First-principles data

PBEsol run on Hf3Fe2Ni (P4/mmm) finished: D(E) averaged from about 0.4 eV below to about 0.4 eV above E_F = 0.785 states/eV per atom
HSE06 run on Ti2NAs (R3m, rhombohedral), V_Ti^0 (site 1 of 2), 28-atom host supercell finished: D(E) averaged from about 0.4 eV below to about 0.4 eV above E_F = 0.316 states/eV per atom
HSE06 run on BaTi4O6 (barium titanium oxide) (P4/mmm, tetragonal), V_Ti^0 (4-fold site), 33-atom host supercell finished: D(E) averaged from about 0.4 eV below to about 0.4 eV above E_F = 0.221 states/eV per atom
HSE06 run on damiaoite (PtIn2), Mo_Pt, substitution level 1/8 (remark: doubtful) finished: D(E) averaged from about 0.4 eV below to about 0.4 eV above E_F = 0.336 states/eV per atom
LDA run on BaZnGa intermetallic (Pnma, orthorhombic) finished: D(E) averaged from about 0.4 eV below to about 0.4 eV above E_F = 0.656 states/eV per atom
PBEsol run on L10 NiPt, Ag_Ni, substitution level 1/16 finished: D(E) averaged from about 0.4 eV below to about 0.4 eV above E_F = 1.474 states/eV per atom, spin polarization around the Fermi energy = -33.23 %, total magnetization of the cell = 15.59 μB, largest atomic spin magnetic moment = 0.754 μB
OFR2 run on Zr4N3 (zirconium nitride) (I4/mmm, tetragonal) finished: D(E) averaged from about 0.4 eV below to about 0.4 eV above E_F = 0.485 states/eV per atom
r2SCAN+rVV10 run on V5MoFe2 intermetallic (I4/mmm, tetragonal), Cr_Mo, substitution level 1/4 finished: D(E) averaged from about 0.4 eV below to about 0.4 eV above E_F = 0.644 states/eV per atom